Calculated properties

pristine α-Al2O3(0001), O atom (bonded to C, and to Al of the surface) of intact adsorbed HCHO, coverage 0.73 per nm² | r2SCAN on r2SCAN+rVV10 geometries | Bader charge of O (ground state): -1.36 e | Bader charge of O (with the core hole, counting its charge): -0.74 e | adsorbate's gain of Bader electrons with the core hole (which overstates the charge transfer): 0.25
monoclinic HfO2, S atom occupying an O lattice site adjacent to a Sr atom occupying a Hf lattice site (SO–SrHf), charge -2, on the O site with 3 Hf at 2.04 to 2.14 Å | r²SCAN | Bader charge of O (mean over 2 atoms 2.3 Å from the defect's centre): -1.34 e | Bader charge of O (one atom 2.4 Å from the defect's centre): -1.29 e | Bader charge of Hf (one atom 2.7 Å from the defect's centre): 2.53 e | Bader charge of Hf (one atom 2.8 Å from the defect's centre): 2.52 e | Bader charge of O (one atom 2.8 Å from the defect's centre): -1.29 e | Bader charge of O (one atom 3.0 Å from the defect's centre): -1.29 e
ordered Hf0.5Zr0.5O2 in No. 7, La atom occupying a Zr lattice site adjacent to a W atom occupying a Hf lattice site (LaZr–WHf), polar orthorhombic phase, Hf and Zr in alternate (001) planes, charge +1, atom: O with 1 W at 1.84 Å, 1 Hf at 2.36 Å and 1 Zr at 2.39 Å, 1.8 Å from the defect | r²SCAN | Bader charge of O (ground state): -1.14 e | change in the Bader charge of O (from the perfect crystal): 0.18 e
bare β-Ga2O3(010), O atom (in O2; bonded to O, and to Ga of the surface; accepting an H bond from O; one of 2 alike) of reacted H2O2 (split into O2 (on Ga) and 2 × H (on O)), coverage 0.73 per nm² | r2SCAN on r2SCAN+rVV10 geometries (remark: the surface is metastable, as it has a lower form; other products may be lower; less sure, as electrons probably drifted into a level that the hole pulls down) | Bader charge of O (with the core hole, counting its charge): -0.36 e | adsorbate's gain of Bader electrons with the core hole (which overstates the charge transfer): 0.43
α-cristobalite SiO2(101) with 4.9 single silanols per nm², surface O atom (bonded to Si, and to Sb of the adsorbate; 0.4 Å below the adsorbate-free surface's top heavy atom) beside the adsorbed product of the step O-SbCl2* + H2O → O-SbCl(OH)* + HCl (earlier: SbCl3 binds at O-H and loses Cl as HCl), coverage 0.61 per nm² | r2SCAN on r2SCAN+rVV10 geometries (remark: the product may have lower forms; less sure, as electrons probably drifted into a level that the hole pulls down) | Bader charge of O (with the core hole, counting its charge): -0.85 e
hydroxylated monoclinic ZrO2(-111), with 4.5 bridging OH per nm², surface O atom (bonded to Zr, and to Hf of the adsorbate; accepting an H bond from O; 0.4 Å above the adsorbate-free surface's top heavy atom) beside the adsorbed product of the step O-Hf(NEtMe)3* + H2O → O-Hf(NEtMe)2(OH)* + HNEtMe (earlier: Hf(NEtMe)4 binds at O-H and loses NEtMe as HNEtMe), coverage 0.75 per nm² | r2SCAN on r2SCAN+rVV10 geometries (remark: the product may have lower forms) | Bader charge of O (ground state): -1.24 e | Bader charge of O (with the core hole, counting its charge): -0.75 e
hexagonal La2O3 in P-3m1, Si on La's site next to Zr on La's site, charge +2, atom: O with 1 Si at 1.68 Å, 1 Zr at 2.20 Å and 2 La at 2.54 Å, 1.7 Å from the defect | r²SCAN | Bader charge of O (ground state): -1.54 e | change in the Bader charge of O (from the perfect crystal): -0.18 e
zircon (ZrSiO4), P atom occupying a Si lattice site adjacent to H at an interstitial site (P_{Si}–H_{i}), charge 0, atom: O with 1 P at 1.63 Å and 2 Zr at 2.13 to 2.19 Å, 1.6 Å from the defect | r²SCAN | Bader charge of O (ground state): -1.41 e | change in the Bader charge of O (from the perfect crystal): 0.07 e